Cs$_4$AgPO$_4$ [P2$_1$/c] by r2SCAN → formation energy -1.85 eV/atom